DFT results

Si(100)-(2×1), with one Cl on each dimer atom, etch step (*Ge)2(*SiCl)SiCl → the surface without it + SiCl2(g) (SiCl2 leaving, with its neighbour's Cl; Ge in place of two of the site's Si neighbours), 1.18 nm² cell / transition-state theory on rev-vdW-DF2//r2SCAN+rVV10 (remark: r2SCAN+rVV10 missed its lab check on barriers; for the first to leave a perfect terrace; the products lie above the transition state; the saddle may be that of another motion) / log10 of the rate coefficient for barrier crossing in s⁻¹ at 25 °C: -51.6 / log10 of the rate coefficient for barrier crossing in s⁻¹ at 250 °C: -22.9 / log10 of the rate coefficient for barrier crossing in s⁻¹ at 600 °C: -7.6
Σ = 3 asymmetrical [1-10] tilt boundary (110)/(114) in b.c.c. iron / RPBE (remark: not checked against measurements; a lower structure may exist) / work of separation (W<sub>sep</sub>): 3.14 J m-2
amorphous mixed oxide of indium, gallium and zinc in the atomic proportions 3:1:2, In atom (bonded to 5 O; 3.95 Å from the defect) at an O vacancy (charge +2; the missing O was bonded to 3 In and 1 Zn; nearest metals Zn at 1.9 Å, In at 2.3 Å, In at 2.4 Å, In at 2.6 Å and In at 3.4 Å) / HSE06 on r2SCAN geometries (remark: such values missed their lab check, which had only other elements; a learned potential made the glass; includes a lasting rearrangement of the glass) / ¹¹⁵In NQCC (C_Q): -212 MHz
m-ZrO<sub>2</sub>, Si<sub>Zr</sub>, charge -1, spin 1/2, about C1 symmetry, nucleus: O with 3 Zr at 2.08 to 2.14 Å, 2.83 Å from the atom with the most spin / DD-PBE0 on HSE06 geometries / isotropic hyperfine parameter a for ¹⁷O: -39.0 MHz / axial component of the ¹⁷O hyperfine tensor, (A∥ − A<sub>iso</sub>)/2: -3.87 MHz / ¹⁷O quadrupolar coupling constant C<sub>Q</sub>: 0.84 MHz / N↑ − N↓ in the atom's Voronoi cell: 0.047 electrons
gas-phase reaction CH3CH2OH + cyclo[OSiH2OSiH2OSiH2OSiH2] → CH3CH2OSiH2OSiH2OSiH2OSiH2OH, second reactant: a molecular model of a siloxane ring of four Si; surface modeled: silica / ωB97X-D3(BJ) / Δ‡S at 298 K and 1 bar (singlet PES, referenced to separated reactants): -181.2 J/(mol K) / ZPE contribution to ΔH‡ relative to the separated reactants on the singlet surface: -1.8 kJ mol⁻¹
Σ21 (4-21)[11-2] symmetric tilt grain boundary in fcc Ir / r2SCAN / nearest-neighbour Ir–Ir spacing (minimum): 2.51 Å
adsorbed CO layer on Sc/Si-terminated ScSi(010) (lattice constants c < a < b), supercell area of 1.16 nm² / rev-vdW-DF2 (remark: the surface itself rearranges) / electron work function at a surface coverage of 10.3 nm⁻²: 5.22 eV / mean net charge per adsorbate from Bader analysis, coverage 10.3 per nm²: -0.97 e
the transition state of the gas-phase abstraction Mo(PhEt)2 + H → Mo(cyclo[C(CH2CH2)CHCHCHCHCH])(PhEt) + H2, doublet path; PhEt: ethylbenzene / ωB97X-D3(BJ) / magnitude of ν<sub>imag</sub>: 1348 cm⁻¹ / Σq_Hirshfeld (atoms of reactant 1): 0.03 e / total spin population on the atoms of the first reactant: 0.62
the gas-phase dissociative electron attachment e⁻ + Mo(CO)(CNMe) → Mo(CO) + CNMe⁻ (as loosely held pieces), CNMe: methyl isocyanide / PBE0-D3(BJ)//ωB97X-D3(BJ) (remark: not checked against measurements; a ground state's spin is unsure) / thermodynamic energy threshold E<sub>thr</sub> at 0 K: 2.17 eV
pristine (100) surface of TiN, reaction Zr(NMe2)4 → C8H23N4Zr* + H* (by C-H scission, on the surface's metal atoms; Zr(NMe2)4 = tetrakis(dimethylamido)zirconium) at a full inhibitor layer of acetic acid (bound by AcOH → C2H3O2* + ½ H2; 5.6 per nm²), surface cell area 1.78 nm² / r2SCAN+rVV10 (remark: not checked against measurements; from a constrained structure, not a true saddle; its electronic state is in doubt) / activation barrier from the adsorbed state: 3.06 eV
t-ZrO<sub>2</sub>:Mg (P42/nmc) with 6.25% Mg on the cation sublattice and 3.12% charge-compensating V_O on the O sublattice, 0% biaxial strain relative to the polar phase's (001) plane, lowest-energy orientation for this phase, one Zr<sub>30</sub>Mg<sub>2</sub>O<sub>62</sub> SQS cell / r2SCAN+rVV10 (remark: not checked against measurements; the tetragonal cell is distorted, and is tetragonal only on average) / one third of the trace of the optical dielectric tensor: 4.92
the gas-phase reaction SiH3(NSi2H6) + H2O → SiH2(NSi2H6)(OH) + H2, NSi2H6: disilylamido / transition-state theory on r2SCAN-D4//PBE0-D3(BJ) (remark: not checked against measurements; the barrier from the reactants' complex may be much higher) / log10(k′/s⁻¹), with k′ the pseudo-first-order rate constant at 100 Pa co-reactant and 200 °C: -10.6 / log10(k′/s⁻¹), with k′ the pseudo-first-order rate constant at 100 Pa co-reactant and 300 °C: -8.4 / log10(k′/s⁻¹), with k′ the pseudo-first-order rate constant at 100 Pa co-reactant and 400 °C: -6.8
PtO<sub>2</sub>* → PtO* + O* on Pt(111) / r2SCAN+rVV10//rev-vdW-DF2 (remark: the same calculation in rev-vdW-DF2 missed its lab check) / forward barrier E<sub>a</sub>,fwd, referenced to the adsorbed reactant: 1.04 eV / E<sub>TS</sub> − E(gas-phase reactant): -2.61 eV
amorphous Si3N4 with 4.3 NH2 and 4.3 NH per nm², etch step (*N)3Si(NH2) + HF(g) → (*N)3SiF + NH3(g) (HF replacing NH2), at the Si that starts bonded to N at 1.72, N at 1.75, N at 1.77 and N at 1.77 Å, whose 1.72 Å bond breaks, 1.16 nm² cell / HSE06-D3(BJ)//r2SCAN+rVV10 with a ωB97M-V cluster correction (remark: not checked against measurements; its edge-sharing tetrahedra may be unusually reactive; one patch of a glass that a learned potential made; one site of one small amorphous model; the surface is metastable, as it has a lower form) / reaction energy ΔE<sub>r</sub> (free reactants → free products): -1.00 eV / E(adsorbed products) − E(separated reactants): -1.38 eV / desorption energy of the gas-phase product: 0.39 eV
interstitial O in amorphous In-Zn oxide (In:Zn = 2:1), at a site where it rests at charge 0 as a peroxide ion, with O bonded to In at 2.26 Å, In at 2.31 Å, In at 2.34 Å, and O bonded to In at 2.22 Å, In at 2.33 Å, Zn at 2.47 Å, Fermi level at the conduction band minimum, against ½O2 / HSE06 (remark: a learned potential made the glass; not checked against measurements, and a related check on crystals missed; one site in one model) / formation energy in charge state 0: 0.54 eV / formation energy in charge state -2: -0.71 eV
MoSi<sub>2</sub> in I4/mmm, No. 139, V<sub>Mo</sub> / RPBE + defect scattering theory (remark: not checked against measurements; only the initial slope, as a whole at.% may add far less) / Δρ<sub>0</sub>,avg/c in the dilute limit: 86.7 μΩ cm per at.%